Crystal	Symmetry	Case	Method	Remark	Result
orthorhombic intermetallic V3Mn6AlGa2	Immm, orthorhombic	-	PBEsol+DMFT	-	highest long-lived on-site d-electron moment in the paramagnetic (PM) phase 1.655 Bohr magnetons; largest equal-time local magnetic moment of any d shell 2.590 Bohr magnetons; quasiparticle mass enhancement 1/Z 3.128
trigonal ordered Zr0.5Hf0.5NbN2	P3m1, trigonal	-	DFT (r2SCAN)	-	density of states within about 0.2 eV of the Fermi energy 0.262 states/eV per atom
triclinic InSb2S	P-1, triclinic	-	DFT (PBEsol)	doubtful	lattice parameter b 6.899 Å
tetragonal intermetallic TaRuNiCu	I-4m2, tetragonal	-	MACE-MPA-0 (machine-learned potential)	-	E_f -0.19 eV atom⁻¹
rhombohedral CuSiAsTe	R3m, rhombohedral	-	hybrid DFT (HSE06)	-	cell volume per atom 23.5 Å³/atom
orthorhombic ordered Sn0.5Si0.5O2	Cmmm, orthorhombic	under 5 GPa	hybrid DFT (HSE06)	-	theoretical smallest direct gap 4.483 eV
tetragonal intermetallic LuScZnIn	I4/mmm, tetragonal	-	hybrid DFT (HSE06)	-	density of states within about 0.4 eV of the Fermi energy 0.479 states/eV per atom; Voigt–Reuss–Hill shear modulus 39.59 GPa; E_VRH 99.85 GPa; max. Γ phonon freq. (computed cell) 205.9 1/cm; energy relative to the composition-weighted average of Sc2ZnIn and Lu2ZnIn in their P4/mmm forms 9.912 meV/atom; Voigt-Reuss-Hill Poisson ratio ν_VRH 0.261
rhombohedral ordered PbGe0.6Si0.4	R3m, rhombohedral	-	DFT (LDA)	-	density of states within about 0.2 eV of the Fermi energy 0.400 states/eV per atom
monoclinic intermetallic Zn3Pt6CoNi2	C2/m, monoclinic	-	MACE-MPA-0 (machine-learned potential)	-	E_f -0.31 eV atom⁻¹
monoclinic TaGaSeCl4	C2, monoclinic	-	DFT (LDA)	doubtful: it includes the strain energy of another functional's geometry	E_f -1.12 eV atom⁻¹
orthorhombic intermetallic RuAu	Fddd, orthorhombic	-	PBEsol+SOC	-	density of states within about 0.4 eV of the Fermi energy 1.085 states/eV per atom
orthorhombic intermetallic ScRhNiIn	Imm2, orthorhombic	-	DFT (r2SCAN)	-	cell volume per atom 15.8 Å³/atom